clean m-ZrO<sub>2</sub>(-111), reaction Zr(acac)* + Hacac(g) → Zr(acac)2* + H* (on O) at a top Zr atom (originally bonded to 6 O), surface area of 1.33 nm² per cell
functional: r2SCAN+rVV10
remark: not checked against measurements; a state may be metastable; crowded by its periodic images
reaction energy for uptake of the ligand: -2.16 eV

5-coordinate surface site on α-AlF<sub>3</sub>(01-12), reaction Al(NMe2)* + F* + Ga(NMe2)3(g) → Al(NMe2)2* + GaF(NMe2)2(g) at a top Al atom (originally bonded to 5 F), surface area of 1.92 nm² per cell
functional: r2SCAN+rVV10
remark: not checked against measurements; a state may be metastable
reaction energy for uptake of the ligand: 1.05 eV

beta-ZrF<sub>4</sub> (-111), reaction ZrCl3* + F* + SiCl4(g) → ZrCl4* + SiFCl3(g) at a top Zr atom (originally bonded to 6 F), surface area of 1.80 nm² per cell
functional: ωB97M-V//r2SCAN+rVV10
remark: not checked against measurements; a state may be metastable
reaction energy for uptake of the ligand: 0.19 eV

bare wz-ZnO(10-10), reaction Zn(acnac)* + Hacnac(g) → Zn(acnac)2* + H* (on O) (acnac = 4-iminopent-2-en-2-olate) at a top Zn atom (originally bonded to 3 O), surface area of 1.34 nm² per cell
functional: rev-vdW-DF2//r2SCAN+rVV10
remark: not checked against measurements; a state may be metastable; crowded by its periodic images
reaction energy for uptake of the ligand: -1.63 eV

F-terminated m-HfO<sub>2</sub>(-111) (18.3 F nm⁻²), reaction Hf* + F* + HCOOH(g) → Hf(HCOO)* + HF(g) at a top Hf atom (originally bonded to already come out onto the surface, 6.3 Å from its site, and has 6 F), surface: rebuilt, cell area: 1.31 nm²
functional: RPBE//r2SCAN+rVV10
remark: not checked against measurements; the surface has many rebuilt forms, and lower ones may exist; the surface is metastable, as it has a lower form
reaction energy for uptake of the ligand: 0.80 eV

YF<sub>3</sub>(010), reaction Y* + pyridine(g) → Y(py)* (py = pyridine) at a top Y atom (originally bonded to 8 F), surface area of 1.66 nm² per cell
functional: ωB97M-V//r2SCAN+rVV10
remark: not checked against measurements
reaction energy for uptake of the ligand: -1.15 eV

ZnF<sub>2</sub>(110), reaction Zn* + F* + H(Me2amd)(g) → Zn(Me2amd)* + HF(g) (Me2amd = N,N'-dimethylacetamidinate) at a top Zn atom (originally bonded to 5 F), surface area of 1.65 nm² per cell
functional: ωB97M-V//r2SCAN+rVV10
remark: not checked against measurements
reaction energy for uptake of the ligand: -0.25 eV

HfF4(100), reaction HfI2* + F* + SiI4(g) → HfI3* + SiFI3(g) at a top Hf atom (originally bonded to 6 F), 1.52 nm² cell
functional: rev-vdW-DF2//r2SCAN+rVV10
remark: not checked against measurements; a state may be metastable
reaction energy for uptake of the ligand: 0.49 eV

F-terminated bixbyite In<sub>2</sub>O<sub>3</sub>(111) (3.4 F nm⁻²), reaction In* + F* + SiCl4(g) → InCl* + SiFCl3(g) at a top In atom (originally bonded to 3 O and 3 F), surface area of 1.78 nm² per cell
functional: r2SCAN+rVV10
remark: not checked against measurements
reaction energy for uptake of the ligand: -0.93 eV

bare MgO(100), reaction MgCl2* + NH3(g) → MgCl2(NH3)* at a top Mg atom (originally bonded to 5 O), 1.41 nm² cell
functional: RPBE//r2SCAN+rVV10
remark: not checked against measurements; a state may be metastable
reaction energy for uptake of the ligand: -0.33 eV

fluorinated α-Al2O3(0001), with 10.2 F per nm², reaction Al(PMe3)* + PMe3(g) → Al(PMe3)2* at a top Al atom (originally bonded to 3 F and 3 O), in a rebuilt form of the surface, 1.37 nm² cell
functional: RPBE//r2SCAN+rVV10
remark: not checked against measurements; a state may be metastable; the starting site has a lower form; the surface has many rebuilt forms, and lower ones may exist
reaction energy for uptake of the ligand: 0.75 eV

HfF<sub>4</sub>(100), reaction Hf* + THF(g) → Hf(THF)* at a top Hf atom (originally bonded to 6 F), surface area of 1.52 nm² per cell
functional: HSE06-D3(BJ)//r2SCAN+rVV10
remark: not checked against measurements
reaction energy for uptake of the ligand: -1.60 eV

Ru(0001) surface with an adatom, reaction Ru* + CO(g) → Ru(CO)* at the added Ru atom (originally bonded to 3 Ru), surface area of 1.57 nm² per cell
functional: rev-vdW-DF2//r2SCAN+rVV10
remark: not checked against measurements; its electronic state is in doubt
reaction energy for uptake of the ligand: -1.85 eV

α-cristobalite SiO<sub>2</sub>(101) at a surface fluorine density of 4.9 nm⁻², reaction Si* + F* + iPrOH(g) → Si(OiPr)* + HF(g) at a top Si atom (originally bonded to 3 O and 1 F), surface area of 1.63 nm² per cell
functional: rev-vdW-DF2//r2SCAN+rVV10
remark: not checked against measurements
reaction energy for uptake of the ligand: 0.16 eV

bare β-Ga2O3(010), reaction Ga(tfac)* + Htfac(g) → Ga(tfac)2* + H* (on O) (tfac = trifluoroacetylacetonate) at a top Ga atom (originally bonded to 3 O), 1.37 nm² cell
functional: ωB97M-V//r2SCAN+rVV10
remark: not checked against measurements; crowded by its periodic images; the surface is metastable, as it has a lower form
reaction energy for uptake of the ligand: -2.75 eV

amorphous GaF3, reaction Ga(hfac)* + F* + Hhfac(g) → Ga(hfac)2* + HF(g) at a top Ga atom (originally bonded to 5 F), 1.39 nm² cell
functional: HSE06-D3(BJ)//r2SCAN+rVV10
remark: not checked against measurements; crowded by its periodic images; one site of one small amorphous model
reaction energy for uptake of the ligand: 0.20 eV

LaF3(0001), reaction La* + N2H4(g) → La(N2H4)* at a top La atom (originally bonded to 9 F), 1.33 nm² cell
functional: HSE06-D3(BJ)//r2SCAN+rVV10
remark: not checked against measurements
reaction energy for uptake of the ligand: -1.07 eV

NiF<sub>2</sub>(110), reaction Ni(acac)* + F* + Hacac(g) → Ni(acac)2* + HF(g) at a top Ni atom (originally bonded to 5 F), surface area of 1.20 nm² per cell
functional: ωB97M-V//r2SCAN+rVV10
remark: not checked against measurements; crowded by its periodic images
reaction energy for uptake of the ligand: 0.19 eV

bare rutile TiO2(110), reaction Ti(CH3COO)3* + CH3COOH(g) → Ti(CH3COO)4* + H* (on O) at a top Ti atom (originally bonded to 5 O), 1.15 nm² cell
functional: RPBE//r2SCAN+rVV10
remark: not checked against measurements; a state may be metastable; crowded by its periodic images; sensitive to the slab's thickness
reaction energy for uptake of the ligand: 0.33 eV

MgCl<sub>2</sub>(10-14), reaction Mg* + CO(g) → Mg(CO)* at a top Mg atom (originally bonded to 5 Cl), surface area of 1.56 nm² per cell
functional: HSE06-D3(BJ)//r2SCAN+rVV10
remark: not checked against measurements
reaction energy for uptake of the ligand: -0.42 eV

F-terminated m-ZrO<sub>2</sub>(-111) (18.0 F nm⁻²), reaction Zr* + TMEDA(g) → Zr(TMEDA)* (TMEDA = tetramethylethylenediamine) at a top Zr atom (originally bonded to already come out onto the surface, 6.4 Å from its site, and has 6 F), surface: rebuilt, cell area: 1.33 nm²
functional: RPBE//r2SCAN+rVV10
remark: not checked against measurements; the surface has many rebuilt forms, and lower ones may exist; the surface is metastable, as it has a lower form
reaction energy for uptake of the ligand: 0.34 eV

CoCl<sub>2</sub>(10-14), reaction Co* + pyridine(g) → Co(py)* (py = pyridine) at a top Co atom (originally bonded to 5 Cl), surface area of 1.49 nm² per cell
functional: ωB97M-V//r2SCAN+rVV10
remark: not checked against measurements
reaction energy for uptake of the ligand: -1.30 eV